Computed values

clean (100) facet of the cubic polymorph of TaN (distorted structure), surface Ta atom (bonded to 5 N, and to Cl of the adsorbate; 0.6 Å below the adsorbate-free surface's top heavy atom; one of 5 alike) beside intact adsorbed Si2Cl6, coverage 0.65 per nm² by RPBE ΔSCF on r²SCAN+rVV10 geometries (remark: its lab check passed, but had no case like this; the thin slab distorts; the surface is metastable, as it has a lower form; partly dissociated, with a bond stretched by over 18%; the slab is probably too thin, so it may be 0.4 eV off) => Ta 4f7/2 BE shift from the substrate signal -0.07 eV
amorphous Ga-Zn-O with Ga:Zn = 1:2, Zn atom (bonded to 4 O; 2.49 Å from the defect) at interstitial H (charge +1; as a hydroxyl; nearest metals Zn at 2.5 Å, Zn at 2.5 Å, Zn at 2.5 Å, Zn at 2.8 Å and Zn at 2.8 Å) by r²SCAN (remark: not checked against measurements; a learned potential made the glass; without the cell's charged background, about 0.2 eV higher per unit of positive charge; with the core hole its sign may differ) => initial-state ΔBE(Zn 1s) vs. the Zn mean in the defect-free film 0.35 eV, Zn 1s binding energy shift in the initial-state approximation, relative to the same atom without the defect 0.11 eV
Si in Fd-3m, interstitial Ni at the perfect screw dislocation, Burgers vector 1/2⟨110⟩, line along ⟨110⟩, core structure: glide set, reconstructed with a double period, one defect per 15.4 Å of line by HSE06 on r²SCAN geometries (remark: not checked against measurements) => lowest-formation-energy charge state in the dislocation core, E<sub>F</sub> at midgap 0.00 e, most stable charge state in the bulk with the Fermi level at mid-gap 0.00 e
reaction CH2C(CH2)NC* → CH2CCH2* + CN* on Ni-terminated δ-Ni2Si(100) (axes b < a < c) precovered with 8.6 SiCl per nm², 1.05 nm² cell by harmonic transition-state theory on RPBE//rev-vdW-DF2 (remark: the layer has a lower arrangement that the search missed; the layer rearranges into a higher form than its reference, and a lower one may exist) => lg(k<sub>fwd</sub>/s⁻¹) at 200 °C -14.5, lg(k<sub>fwd</sub>/s⁻¹) at 300 °C -10.1, lg(k<sub>fwd</sub>/s⁻¹) at 400 °C -6.9